[DFT-r2SCAN] barium thiosilicate (Ba2SiS4) (P21/m, monoclinic): volume = 27.3 Å³ per atom
[PET-OMat-S (machine-learned potential)] CuAgCdSiS2Te2 (C2, monoclinic): volume = 25.5 Å³ per atom
[DFT-PBEsol] GaB2As2Sb (Imm2, orthorhombic): volume = 17.5 Å³ per atom
[PET-MAD-S 1.6 (machine-learned potential)] BaPt3B2 (P6/mmm): volume = 15.3 Å³ per atom